Computed values

Ta1 W1 (Cmmm, #65), uniaxial strain ε = -1.5% along [100]
functional: EAM (force field)
remark: without LO-TO splitting
highest zone-center phonon: 200 cm-1

Al2 Co1 Ti1 (R3m, #160)
functional: EAM (force field)
remark: doubtful: it relaxed to a cell whose proportions differ from the given one's by over 8%
shear modulus (Hill average): 38.14 GPa
Young's modulus (Hill average): 100.4 GPa
elastic constant C11: 159.9 GPa
elastic constant C12: 73.03 GPa
elastic constant C13: 52.99 GPa
elastic constant C33: 144.1 GPa

Se4 Sn1 Zr1, two-dimensional crystal
functional: MACE-MPA-0 (machine-learned potential)
mean in-plane Young's modulus of the sheet: 48.43 N/m

ellisite (Tl₃AsS₃)
functional: r2SCAN meta-GGA
melting point: 678.2 K
lab value: melting point = 568 K (incongruent, decomposes on fusion, freezing-point curves)